Simulation summary

ReW5KAsTe7 (space group P1)
functional: DFT (r2SCAN)
mass density: 9.07 g/cm³
energy relative to the most stable decomposition products: 115 meV per atom
E_coh per atom: 4.61 eV/atom
total density of states (TDOS) at EF: 0.35 per eV per atom